r2SCAN run on orthorhombic Y2FeGe6 (Amm2, #38) finished: formation energy = -0.39 eV per atom
r2SCAN+rVV10 run on monoclinic TlCu2Br3 (Cc, #9) finished: net magnetic moment = 0.00 μB per atom
HSE06 run on monoclinic Tb5O4(SeO3)2Cl3 (C2/m, #12) (remark: 4f levels left out) finished: calculated band gap = 5.59 eV
r2SCAN+U run on triclinic Co(AsF6)F2 (P-1, #2) finished: formation energy = -2.16 eV per atom
r2SCAN run on Lu2Hf2O7 (P-1), no spin finished: calculated least direct gap = 4.93 eV
HSE06 run on rhombohedral Sc2(BO3)F3 (R32, #155) finished: net magnetic moment = 0.00 μB per atom
r2SCAN+U run on monoclinic V2OF3 (P21, #4) finished: net magnetic moment = 0.83 μB per atom
r2SCAN+rVV10 run on cubic Tl2CuScBr6 (Fm-3m, #225) finished: formation energy = -1.19 eV per atom
r2SCAN run on orthorhombic SrMnHf2O6 (Pmc21, #26) finished: density = 7.57 g/cm³, energy above competing phases = 54 meV/atom, cohesive energy = 6.77 eV/atom
r2SCANh run on tetragonal KRuO2F (I41/a, #88) finished: formation energy = -1.61 eV per atom
r2SCAN run on monoclinic manganese(III) arsenate (P21/c, #14) finished: formation energy = -1.61 eV per atom
PBE run on cubic EuNbO3 (Pm-3m, #221) finished: shear modulus = 72 GPa, Young's modulus = 190 GPa